Calculated properties

Li2CrMn2As3 (lithium chromium manganese arsenide) (R-3m) | DFT-r2SCAN | magnetization M: 0.00 Bohr magnetons per atom
Np2MgIr3 (P63/mmc) | DFT-r2SCAN | magnetization M: 0.00 Bohr magnetons per atom
NiWTe (nickel tungsten telluride) (P2_1/m) | DFT-PBE | magnetization M: 0.00 Bohr magnetons per atom
RuMoBr6 (ruthenium molybdenum bromide) (P4_2/m) | r2SCAN+rVV10 (remark: the magnetic order is undecided) | magnetization M: 0.25 Bohr magnetons per atom
TiCuGaAs (titanium copper gallium arsenide) (P4/nmm) | r2SCAN+rVV10 | magnetization M: 0.00 Bohr magnetons per atom
Mg2Co5NiC2 (magnesium cobalt nickel carbide) (P4/mmm) | DFT-r2SCAN | magnetization M: 0.00 Bohr magnetons per atom
RuTeSe (Pca2_1) | DFT-r2SCAN | magnetization M: 0.00 Bohr magnetons per atom
ThNiSi (P63/mmc) | DFT-r2SCAN | magnetization M: 0.00 Bohr magnetons per atom